Calculated properties

Crystal, Symmetry, System, Functional, Remark, Result
Hg2CdTe3, P3m1, "neutral vacant Hg site (VHg) (site 1 of 4), supercell of 36 atoms", r2SCAN+D3(BJ), -, calculated HOMO-LUMO gap 0.000 eV
Ba3Sb2P, P-62m, -, PBEsol+D3, -, calculated HOMO-LUMO gap 0.188 eV
Sb2SnSe5, P1, "neutral vacant Sb site (VSb) (site 1 of 2), supercell of 32 atoms", HSE06+D3(BJ), -, calculated HOMO-LUMO gap 1.049 eV; cell spin magnetic moment 1 μ_B; maximum spin magnetic moment on a single atom 0.375 μ_B
SnHf3Se8, P2/m, -, N12, -, calculated HOMO-LUMO gap 0.000 eV
ordered Ge0.2Si0.8, I-4m2, "neutral vacant Si site (VSi) (site 2 of 5), supercell of 50 atoms", r²SCAN, -, calculated HOMO-LUMO gap 0.000 eV
TlSe-type In0.5Ga0.5Te, I4/mcm, "Fe at the Ga position (FeGa), 1-in-8 replacement", LDA, "doubtful: the moment doesn't fit the electron count, so bands are partly filled on this k-mesh", calculated HOMO-LUMO gap 0.000 eV
open-framework Si (Si24), -, "Be substitutional (BeSi) (site 2 of 3), with 2.78% beryllium", PBEsol, -, calculated HOMO-LUMO gap 0.000 eV
ZB InP, -, "Sb at the In position (SbIn), 1-in-16 replacement", HSE06, -, calculated HOMO-LUMO gap 0.650 eV
HgZnSeTe, P3m1, "neutral Hg-on-Zn antisite (next to 4 Te), 32-atom cell", HSE06, -, calculated HOMO-LUMO gap 0.160 eV
Pb3Sn3Se2Te4, C2/m, "In substituting for Sn (site 2 of 2), 16.7% In", PBEsol, -, calculated HOMO-LUMO gap 0.000 eV
CuSrNaF6, P312, "neutral vacant F site (VF), supercell of 27 atoms", HSE06, -, calculated HOMO-LUMO gap 2.733 eV; cell spin magnetic moment 5 μ_B; maximum spin magnetic moment on a single atom 1.227 μ_B
wurtzite InN, P63mc, "Fe at the In position (FeIn), 1-in-18 replacement", r²SCAN, -, calculated HOMO-LUMO gap 0.000 eV
Zr2FeAgF11, C2/m, -, HSE06, -, calculated HOMO-LUMO gap 3.942 eV; maximum spin magnetic moment on a single atom 3.628 μ_B
HgCd2SeTe2, C2, "neutral vacant Se site (VSe), supercell of 24 atoms", TM, -, calculated HOMO-LUMO gap 0.000 eV
Mo2WS5Te, P3m1, -, PBEsol, -, calculated HOMO-LUMO gap 0.000 eV
FeSi-type RuGe, -, "Cu at the Ru position (CuRu), 1-in-16 replacement", PBEsol, -, calculated HOMO-LUMO gap 0.000 eV
In3TeSeS, P3m1, "neutral vacant S site (VS) (site 1 of 2), supercell of 36 atoms", rev-vdW-DF2, -, calculated HOMO-LUMO gap 0.162 eV
ZrTl4S4, C2/m, "Zn at the Tl position (ZnTl) (4-fold site), 1-in-12 replacement", r2SCAN+rVV10, -, calculated HOMO-LUMO gap 0.000 eV
corundum-type In2O3, -, "Au at the In position (AuIn), 1-in-12 replacement", PBEsol, -, calculated HOMO-LUMO gap 0.000 eV
ordered Cs0.5K0.5NaTe, C2/m, "Pb at the Na position (PbNa), 1-in-8 replacement", DD-r2SCANH, -, calculated HOMO-LUMO gap 2.156 eV; cell spin magnetic moment 1 μ_B; maximum spin magnetic moment on a single atom 0.294 μ_B
CuAuF5, C2/c, "Li substituting for Cu, 1 in 4", HSE06, -, calculated HOMO-LUMO gap 0.088 eV; cell spin magnetic moment 2 μ_B; maximum spin magnetic moment on a single atom 0.831 μ_B
hexagonal In2ZnS4, P-3m1, "Pb at the In position (PbIn) (6-fold site), 1-in-12 replacement", r2SCAN+rVV10, doubtful, calculated HOMO-LUMO gap 0.097 eV
MgAl2O4, Cmcm, "Pd substituting for Al, 1 in 12", DD-RSH-CAM, -, calculated HOMO-LUMO gap 4.868 eV; cell spin magnetic moment 1 μ_B; maximum spin magnetic moment on a single atom 0.684 μ_B
Al4Ga2P3Sb3, Pm, "neutral Al on the Sb site (AlSb) (next to 4 Al), supercell of 48 atoms", optB88-vdW, -, calculated HOMO-LUMO gap 0.000 eV